First-principles data

Within rev-vdW-DF2//r2SCAN+rVV10, the reaction W-[C4H11Si]* + HfCl4 → W-HfCl3* + [C4H11Si]Cl at a full inhibitor layer of butylsilane (bound by SiH3(nBu) → SiC4H11* + ½ H2; 4.7 per nm²) on W(110) (clean surface) (slab cell with a surface area of 1.48 nm²) (remark: not checked against measurements; from a constrained structure, not a true saddle) is found to have an energy of the transition state with respect to the separated reactants of 2.65 eV and an ETS − EIS, with the adsorbed state as initial state (IS) of 2.97 eV.
Within r2SCAN+rVV10, the reaction Ru(tmm)(CO)3 → Ru(tmm)(CO)2* + CO* (Ru(tmm)(CO)3 = tricarbonyl(trimethylenemethane)ruthenium) at a full inhibitor layer of phenylphosphonic acid (bound by PhPO3H2 → PC6H6O3* + ½ H2; 4.5 per nm²), less one molecule per cell, on bare TiN(100) (1.78 nm² cell) (remark: not checked against measurements; a higher saddle may lie on the way; from a constrained structure, not a true saddle) is found to have an energy of the transition state with respect to the separated reactants of 2.08 eV, an ETS − EIS, with the adsorbed state as initial state (IS) of 2.68 eV and a transition-state destabilization by the inhibitor (positive if raised), inhibited minus uninhibited surface at their respective best sites of 2.85 eV.
The reaction O-H* + Hf(NMe2)4 → O-Hf(NMe2)3* + HNMe2 (Hf(NMe2)4 = tetrakis(dimethylamido)hafnium) at a full inhibitor layer of benzoic acid (bound by PhCOOH + OH* → C7H5O2* + H2O; 5.0 per nm²), less one molecule per cell, on amorphous HfO2 with 6.7 OH per nm² (1.19 nm² cell) was studied in HSE06-D3(BJ)//r2SCAN+rVV10 (remark: not checked against measurements; a higher saddle may lie on the way; a surface atom is drawn up, over an unknown barrier; an unconfirmed saddle; one patch of a glass that a learned potential made; the inhibitors move aside, over an unknown barrier), where its energy of the transition state with respect to the separated reactants equals 2.18 eV, its ETS − EIS, with the adsorbed state as initial state (IS) equals 2.98 eV and its transition-state destabilization by the inhibitor (positive if raised), inhibited minus uninhibited surface at their respective best sites equals 4.23 eV.